1. rock-salt titanium monocarbide: HSE D(E) averaged from about 0.4 eV below to about 0.4 eV above E$_{F}$ 0.087 states/eV per atom
2. Sr$_{5}$CaSn$_{10}$ [#38]: HISS D(E) averaged from about 0.4 eV below to about 0.4 eV above E$_{F}$ 0.330 states/eV per atom, ΔE$_{mix}$ vs. Cmcm Sr$_{3}$Sn$_{5}$ and Cmcm Ca$_{3}$Sn$_{5}$ 0.060 meV per atom